Calculated properties

According to r2SCAN on HSE06 geometries, V(Mg)-Ga(Mg) in MgO (space group Fm-3m, No. 225) (charge +1, spin 1, about C2v symmetry, nucleus: Mg with 6 O at 2.01 to 2.23 Å, 2.23 Å from the atom with the most spin, mean of 2 alike) has a magnesium-25 quadrupole coupling constant eQV_zz/h of 4.58 MHz and a spin-up minus spin-down electron count in the atom's Voronoi cell of 0.005 electrons.